Calculated properties

In2NP (Pmc2_1, orthorhombic) was studied in r2SCAN, where its InN–InP mixing energy (P63mc endmembers as reference) equals 104.0 meV per atom.

In8P7N (P3m1) was studied in r2SCAN, where its InN–InP mixing energy (P63mc endmembers as reference) equals 49.18 meV per atom.